Computed values

Calculations on acetone adsorbed on α-cristobalite SiO2(101) with 2.4 OSiMe3 and 2.4 OH per nm² (coverage 0.61 per nm², reacted: C4H9O (with CH3 from the surface, on Si)) with ωB97M-V//r2SCAN+rVV10 (remark: not checked against measurements; one of several forms of this termination; other products may be lower) yield a reactive adsorption energy from the gas (negative if exothermic) of -1.87 eV.
Calculations on Si(100)-(2×1) with one Cl on each dimer atom and adsorbed NO (coverage 0.85 per nm², reacted: its N on 2 Si, its O on 1 Si, inserted into a surface bond, and in the surface 2 Si-Si bonds opened) with rev-vdW-DF2//r2SCAN+rVV10 (remark: not checked against measurements; other products may be lower) yield a reactive adsorption energy from the gas (negative if exothermic) of -1.31 eV.